Computed values

Mg$_2$NiAl [P6$_3$/mmc], ε_[1$\bar{1}$00] = -1.5%, uniaxial by HSE06 → volume 16.6 Å³ per atom